{"formula": "Fe2Ba2OSe2F2", "sg": "No. 139", "xc": "DFT (r2SCAN)", "elastic constant C13 [GPa]": 48.03, "elastic constant C33 [GPa]": 82.37, "elastic constant C44 [GPa]": 41.14, "largest spin moment on one atom [μB]": 3.468, "Poisson's ratio (Hill average)": 0.284, "longitudinal speed of sound in a polycrystal [km/s]": 4.537}
{"formula": "PdAuAl2", "sg": "P-3m1", "case": "on the lattice of PdAuIn2", "xc": "DFT (PBEsol)", "elastic constant C13 [GPa]": 19.63, "elastic constant C33 [GPa]": 167.9, "elastic constant C44 [GPa]": 9.88, "Poisson's ratio (Hill average)": 0.322}
{"formula": "europium", "sg": "No. 194", "xc": "hybrid DFT (HSE06)", "elastic constant C13 [GPa]": 1.34, "elastic constant C33 [GPa]": 28.99, "elastic constant C44 [GPa]": 4.61, "largest spin moment on one atom [μB]": 7.298, "Poisson's ratio (Hill average)": 0.284, "longitudinal speed of sound in a polycrystal [km/s]": 1.955, "measured": "Eu (Im-3m): ordered moment = 5.9 μB (for Eu, average atomic moment, neutron diffraction), longitudinal speed of sound = 1.931 km/s (293 K); Eu (bcc, Im-3m): Poisson's ratio = 0.152"}
{"formula": "calcium zirconium nitride CaZrN2", "sg": "No. 166", "xc": "DFT (PBEsol)", "elastic constant C13 [GPa]": 76.04, "elastic constant C33 [GPa]": 344.4, "elastic constant C44 [GPa]": 117.6, "Poisson's ratio (Hill average)": 0.198, "longitudinal speed of sound in a polycrystal [km/s]": 8.316, "transverse speed of sound in a polycrystal [km/s]": 5.103}
{"formula": "Ta7Co intermetallic", "sg": "No. 139", "xc": "DFT (PBEsol)", "elastic constant C13 [GPa]": 167.8, "elastic constant C33 [GPa]": 291.8, "elastic constant C44 [GPa]": 79.15, "largest spin moment on one atom [μB]": 0.536, "Poisson's ratio (Hill average)": 0.342, "longitudinal speed of sound in a polycrystal [km/s]": 4.352}
{"formula": "cadmium zinc selenide Cd3ZnSe4", "sg": "No. 160", "xc": "DFT (r2SCAN)", "elastic constant C13 [GPa]": 37.81, "elastic constant C33 [GPa]": 93.10, "elastic constant C44 [GPa]": 14.69, "Poisson's ratio (Hill average)": 0.355, "longitudinal speed of sound in a polycrystal [km/s]": 3.744, "transverse speed of sound in a polycrystal [km/s]": 1.773}
{"formula": "PbLiSeF", "sg": "P4/nmm", "xc": "DFT (PBEsol)", "elastic constant C13 [GPa]": 39.13, "elastic constant C33 [GPa]": 65.33, "elastic constant C44 [GPa]": 26.15, "Poisson's ratio (Hill average)": 0.300, "longitudinal speed of sound in a polycrystal [km/s]": 3.525, "transverse speed of sound in a polycrystal [km/s]": 1.885}
{"formula": "GeGaSbSe", "sg": "No. 156", "xc": "r2SCAN+D3(BJ)", "elastic constant C13 [GPa]": 14.82, "elastic constant C33 [GPa]": 21.80, "elastic constant C44 [GPa]": 10.67, "Poisson's ratio (Hill average)": 0.237}
{"formula": "MnMg3N2O", "sg": "No. 123", "xc": "DFT (r2SCAN)", "elastic constant C13 [GPa]": 69.91, "elastic constant C33 [GPa]": 315.7, "elastic constant C44 [GPa]": 96.39, "largest spin moment on one atom [μB]": 2.998, "Poisson's ratio (Hill average)": 0.207, "longitudinal speed of sound in a polycrystal [km/s]": 8.316}
{"formula": "thallium aluminum fluoride TlAlF6", "sg": "No. 148", "xc": "vdW-DF-cx", "elastic constant C13 [GPa]": 37.40, "elastic constant C33 [GPa]": 87.04, "elastic constant C44 [GPa]": 46.71, "Poisson's ratio (Hill average)": 0.246, "longitudinal speed of sound in a polycrystal [km/s]": 3.883, "transverse speed of sound in a polycrystal [km/s]": 2.253}
{"formula": "Y3Fe2Au intermetallic", "sg": "No. 123", "xc": "DFT (PBEsol)", "remark": "doubtful: the cell's symmetry or starting geometry may have kept it from a lower structure", "elastic constant C13 [GPa]": 63.75, "elastic constant C33 [GPa]": 131.9, "elastic constant C44 [GPa]": 23.13, "largest spin moment on one atom [μB]": 2.180}
{"formula": "strontium zinc hydride Sr2ZnH6", "sg": "No. 164", "xc": "DFT (PBEsol)", "elastic constant C13 [GPa]": 24.03, "elastic constant C33 [GPa]": 99.20, "elastic constant C44 [GPa]": 40.36, "Poisson's ratio (Hill average)": 0.192, "longitudinal speed of sound in a polycrystal [km/s]": 5.143, "transverse speed of sound in a polycrystal [km/s]": 3.177}
{"formula": "copper molybdenum telluride Cu2MoTe4", "sg": "No. 121", "xc": "r2SCAN+rVV10", "elastic constant C13 [GPa]": 11.21, "elastic constant C33 [GPa]": 30.33, "elastic constant C44 [GPa]": 12.57, "Poisson's ratio (Hill average)": 0.220}
{"formula": "KCoO2", "sg": "P63/mmc", "xc": "DFT (PBEsol)", "elastic constant C13 [GPa]": 72.30, "elastic constant C33 [GPa]": 252.0, "elastic constant C44 [GPa]": 67.53, "Poisson's ratio (Hill average)": 0.256, "longitudinal speed of sound in a polycrystal [km/s]": 7.176, "transverse speed of sound in a polycrystal [km/s]": 4.110}
{"formula": "HfV2In", "sg": "P4/mmm", "case": "on the lattice of HfZr2In", "xc": "DFT (r2SCAN)", "elastic constant C13 [GPa]": 19.40, "elastic constant C33 [GPa]": 67.98, "elastic constant C44 [GPa]": 43.30, "largest spin moment on one atom [μB]": 2.185, "Poisson's ratio (Hill average)": 0.151, "longitudinal speed of sound in a polycrystal [km/s]": 3.427}
{"formula": "Sr2AsBr", "sg": "R-3m", "xc": "hybrid DFT (HSE06)", "elastic constant C13 [GPa]": 16.16, "elastic constant C33 [GPa]": 41.11, "elastic constant C44 [GPa]": 15.12, "Poisson's ratio (Hill average)": 0.246, "longitudinal speed of sound in a polycrystal [km/s]": 3.569, "transverse speed of sound in a polycrystal [km/s]": 2.070}
{"formula": "strontium yttrium chloride SrY2Cl8", "sg": "No. 123", "xc": "DFT (r2SCAN)", "elastic constant C13 [GPa]": 14.27, "elastic constant C33 [GPa]": 60.25, "elastic constant C44 [GPa]": 8.23, "Poisson's ratio (Hill average)": 0.313, "longitudinal speed of sound in a polycrystal [km/s]": 4.486, "transverse speed of sound in a polycrystal [km/s]": 2.340}
{"formula": "zirconium platinum nickel germanide Zr3Pt2NiGe3", "sg": "No. 156", "xc": "DFT (PBEsol)", "elastic constant C13 [GPa]": 102.8, "elastic constant C33 [GPa]": 262.6, "elastic constant C44 [GPa]": 66.47, "Poisson's ratio (Hill average)": 0.306, "longitudinal speed of sound in a polycrystal [km/s]": 5.109, "transverse speed of sound in a polycrystal [km/s]": 2.700}
{"formula": "indium zirconium nitride InZrN2", "sg": "No. 123", "case": "at the lattice parameters of YZrN2", "xc": "DFT (PBEsol)", "elastic constant C13 [GPa]": 118.6, "elastic constant C33 [GPa]": 299.9, "elastic constant C44 [GPa]": 43.08, "Poisson's ratio (Hill average)": 0.318, "longitudinal speed of sound in a polycrystal [km/s]": 5.934, "transverse speed of sound in a polycrystal [km/s]": 3.063}
{"formula": "ZrCoNi6 intermetallic", "sg": "No. 123", "xc": "DFT (PBEsol)", "elastic constant C13 [GPa]": 169.8, "elastic constant C33 [GPa]": 283.8, "elastic constant C44 [GPa]": 121.9, "largest spin moment on one atom [μB]": 1.907, "Poisson's ratio (Hill average)": 0.318, "longitudinal speed of sound in a polycrystal [km/s]": 5.932}
{"formula": "LaTlSe2", "sg": "R-3m", "xc": "optB88-vdW", "elastic constant C13 [GPa]": 27.24, "elastic constant C33 [GPa]": 56.72, "elastic constant C44 [GPa]": 24.60, "Poisson's ratio (Hill average)": 0.272, "longitudinal speed of sound in a polycrystal [km/s]": 3.236, "transverse speed of sound in a polycrystal [km/s]": 1.812}
{"formula": "Ga2NiCo2IrFe2", "sg": "No. 115", "xc": "DFT (PBEsol)", "elastic constant C13 [GPa]": 204.0, "elastic constant C33 [GPa]": 257.8, "elastic constant C44 [GPa]": 127.8, "largest spin moment on one atom [μB]": 2.802, "Poisson's ratio (Hill average)": 0.338, "longitudinal speed of sound in a polycrystal [km/s]": 5.421}
{"formula": "Bi3O4I", "sg": "No. 123", "xc": "vdW-DF3-opt2", "elastic constant C13 [GPa]": 34.66, "elastic constant C33 [GPa]": 74.95, "elastic constant C44 [GPa]": 27.16, "Poisson's ratio (Hill average)": 0.274, "longitudinal speed of sound in a polycrystal [km/s]": 3.574, "transverse speed of sound in a polycrystal [km/s]": 1.993}
{"formula": "Sc3Cu4 intermetallic", "sg": "No. 139", "xc": "DFT (PBEsol)", "elastic constant C13 [GPa]": 73.73, "elastic constant C33 [GPa]": 115.4, "elastic constant C44 [GPa]": 56.20, "largest spin moment on one atom [μB]": 0.197, "Poisson's ratio (Hill average)": 0.312, "longitudinal speed of sound in a polycrystal [km/s]": 5.008}